Computed values

Ga2BAl3N6 (space group P31m, #157) ((0001) biaxial strain, ε = -2%) was studied in PBEsol, where its relative change in the (0001) interplanar spacing equals 0.990 %.
Within PBEsol, CrVBi2 (space group P-3m1, #164) ((0001) biaxial strain, ε = +0.8%) is found to have a relative change in the (0001) interplanar spacing of -0.885 %.
Within PBEsol, Ca5As3H (space group P63/mcm, #193) ((0001) biaxial strain, ε = -2%) is found to have a relative change in the (0001) interplanar spacing of 1.362 %.
Within PBEsol, CdZnSeTe (space group P3m1, #156) ((0001) biaxial strain, ε = +1%) is found to have a relative change in the (0001) interplanar spacing of -0.689 %.
Within PBE, NdLa (space group R-3m) (+1.5% biaxial strain in the (0001) plane) is found to have a relative change in the (0001) interplanar spacing of -1.073 %.
Within LDA, Ti5Al2C3 (space group R-3m) (+3% biaxial strain in the (0001) plane) is found to have a relative change in the (0001) interplanar spacing of -1.439 %.
Within PBEsol, GaAlBi2 (space group P3m1) (+2% biaxial strain in the (0001) plane) is found to have a relative change in the (0001) interplanar spacing of -0.986 %.
Hf2Zr2Ti3N7 (space group R3m, #160) ((0001) biaxial strain, ε = +1.5%) was studied in LDA, where its relative change in the (0001) interplanar spacing equals -1.263 %.
Within r2SCAN, Ti3Ta3Ru4Cu2 (space group P-3m1, #164) ((0001) biaxial strain, ε = +1.2%) is found to have a relative change in the (0001) interplanar spacing of -1.065 %.
Se (space group P3121, #152) ((0001) biaxial strain, ε = +3%) was studied in PBE+D3(BJ), where its relative change in the (0001) interplanar spacing equals -1.565 %.
Within LDA, CaZrO3 (space group P3m1) (+1% biaxial strain in the (0001) plane) is found to have a relative change in the (0001) interplanar spacing of -1.157 %.
Within PBE+D3(BJ), 2H-SnS2 (space group P-3m1, #164) ((0001) biaxial strain, ε = -0.8%) is found to have a relative change in the (0001) interplanar spacing of 0.702 %.
Sc2Ge2Te5 (space group P-3m1, #164) ((0001) biaxial strain, ε = +3%) was studied in rev-vdW-DF2, where its relative change in the (0001) interplanar spacing equals -2.176 %.
Within PBE, In5AlN6 (space group R3) (-3.6% biaxial strain in the (0001) plane) is found to have a relative change in the (0001) interplanar spacing of 2.457 %.
Within PBEsol, ZnSe (space group R3m, #160) ((0001) biaxial strain, ε = +0.5%) is found to have a relative change in the (0001) interplanar spacing of -0.319 %.
Within PBE+D3(BJ), HfVS4 (space group P-6m2, #187) ((0001) biaxial strain, ε = +0.8%) is found to have a relative change in the (0001) interplanar spacing of -0.388 %.